wurtzite zinc monoxide (space group P6₃mc), Mn_Zn center, charge +1, spin 2, about Cs symmetry, nucleus: Zn with 4 O at 1.96 to 2.02 Å, 3.27 Å from the atom with the most spin, mean of 2 alike by r²SCAN on HSE06 geometries => ⁶⁷Zn quadrupolar coupling constant CQ 7.85 MHz, spin-up minus spin-down electron count in the atom's Voronoi cell 0.003 electrons
InGaZnO4 (space group P2/m), interstitial F next to interstitial F, Ga and Zn ordered in rows, charge -1, spin 1/2, about Cs symmetry, nucleus: Zn with 6 O at 2.00 to 2.29 Å, 2.24 Å from the atom with the most spin by PBEsol on HSE06 geometries (remark: this charge is never the stable one; the sign means little, as η is near 1) => ⁶⁷Zn quadrupolar coupling constant CQ -10.7 MHz